CuCaBaSb2 [Cmc2_1] by r²SCAN+rVV10 -> ε2^inter(0.5 eV) 22, ε2^inter(0.75 eV) 13, ε2^inter(1 eV) 7.2, ε2^inter(1.25 eV) 3.8, ε2^inter(1.5 eV) 4.1, ε2^inter(2 eV) 6.1
titanium aluminum carbide 312 [P6_3/mmc] by r²SCAN -> ε2^inter(0.5 eV) 46, ε2^inter(0.75 eV) 30, ε2^inter(1 eV) 19, ε2^inter(1.25 eV) 21, ε2^inter(1.5 eV) 19, ε2^inter(2 eV) 17